{"compound": "Nb₅Ge", "space_group": "#65", "system": "neutral Ge vacancy, 24-atom supercell, Ge-rich conditions", "method": "DFT-HSE06", "remark": "doubtful: it includes the strain energy of another functional's geometry", "formation enthalpy [eV]": 3.93}
{"compound": "La₂Ni₃Ga₂", "space_group": "#11", "system": "neutral La vacancy (12-fold site), 28-atom simulation cell, with respect to the elemental phases", "method": "r2SCAN+rVV10", "formation enthalpy [eV]": 2.97}
{"compound": "Au15AgIn4", "space_group": "P4/mmm", "system": "Al substituting for In (site 2 of 2), 1 in 8", "method": "DFT-PBEsol", "mean density of states in a window of roughly ±0.4 eV centred on EF [states/eV per atom]": 0.326}
{"compound": "CoAl₃", "space_group": "#194", "system": "(0001) slab, slab thickness = 3.7 Å", "method": "PET-OMat-S (machine-learned potential)", "E_surf [J m⁻²]": 1.52}